{"formula": "NH2/NH-terminated amorphous Si3N4 (4.3 NH2/nm², 4.3 NH/nm²)", "case": "reaction RuO4 → RuO4* (in which the surface's Si-N bond parts) at a full inhibitor layer of benzenethiol (bound by PhSH + NH2* → C6H5S* + NH3; 3.4 per nm²), less one molecule per cell,, 1.16 nm² cell", "xc": "HSE06-D3(BJ)//r2SCAN+rVV10", "remark": "not checked against measurements; its edge-sharing tetrahedra may be unusually reactive; one patch of a glass that a learned potential made; other bonds change too; the slab has a lower form", "reaction energy to the adsorbed products, relative to the separated reactants [eV]": -0.20}
{"formula": "rearranged F-containing amorphous SiO2 after adsorption of 5.5 HF/nm²", "case": "reaction HF(g) → HF(surface, split or whole), 1.45 nm² cell", "xc": "RPA@PBEsol//r2SCAN+rVV10", "remark": "not checked against measurements; a rebuilt layer, which a real surface needn't reach; one patch of a glass that a learned potential made", "coverage-averaged reaction energy, 0 → this coverage [eV]": -0.64}
{"formula": "bare Ru(0001) slab", "case": "C atom (bonded to 3 H and C; one of 3 alike) of intact adsorbed GaEt3, coverage 0.99 per nm²", "xc": "r2SCAN+rVV10", "remark": "at best metastable, as a reacted form is lower", "shortest C–H bond [angstrom]": 1.09, "length of the longest carbon–hydrogen bond [angstrom]": 1.10, "bonded C–C distance [angstrom]": 1.53, "height along the surface normal, measured from the adsorbate-free slab's topmost heavy atom [angstrom]": 3.3}
{"formula": "gaseous RuF(CO)2", "case": "name: dicarbonylfluororuthenium", "xc": "ωB97X-D3(BJ)", "distance between the ruthenium and fluorine atoms [angstrom]": 1.913, "shortest central atom–ligand distance d(Ru–C) [angstrom]": 1.822, "maximum Ru–C distance (central atom to ligand) [angstrom]": 1.856, "C–Ru–C angle [deg]": 84, "smallest carbon–ruthenium–fluorine angle [deg]": 121, "maximum bond angle θ(C-Ru-F) [deg]": 155}
{"formula": "the reaction HfNCl2* → HfNCl* + Cl* on Hf/N-terminated HfN(100)", "xc": "harmonic transition-state theory on r2SCAN+rVV10//rev-vdW-DF2", "remark": "the same calculation in rev-vdW-DF2 missed its lab check on barriers; the program warned about an electronic state", "lg(k_fwd/s⁻¹) at 200 °C": 2.8, "lg(k_fwd/s⁻¹) at 300 °C": 4.6, "lg(k_fwd/s⁻¹) at 400 °C": 5.9, "log10 of the backward rate constant in site⁻¹ s⁻¹ at 300 °C and unit coverages": 6.7}
{"formula": "InGaZnO4 in the amorphous state", "case": "O atom (bonded to 2 In and 2 Ga; 2.66 Å from the defect) at an O vacancy holding two H (charge 0; as two H on metals; the missing O was bonded to 3 In and 1 Zn; nearest metals In at 2.1 Å, In at 2.3 Å, Zn at 2.3 Å, In at 2.4 Å and Zn at 2.9 Å)", "xc": "LAK on r2SCAN geometries", "remark": "such values missed their lab check; a learned potential made the glass; includes a lasting rearrangement of the glass", "¹⁷O QCC (C_Q) [MHz]": 1.70}
{"formula": "bixbyite In2O3", "sg": "Ia-3", "case": "Cd on In's site, charge -1, on the In site with 6 O at 2.13 to 2.23 Å", "xc": "r2SCAN", "remark": "such values missed their lab check, which had only other elements", "initial-state In 3d BE shift vs. the perfect crystal (avg. of 6 atoms, 3.4 Å from defect center) [eV]": -0.42, "initial-state In 3d BE shift vs. the perfect crystal (avg. of 3 atoms, 3.8 Å from defect center) [eV]": -0.34}
{"formula": "the reaction SiHCl2* → SiCl2* + H* on Si-terminated tetragonal MoSi2(112)", "xc": "r2SCAN+rVV10//rev-vdW-DF2", "remark": "not checked against measurements", "energy of reaction with all species adsorbed separately [eV]": -0.31}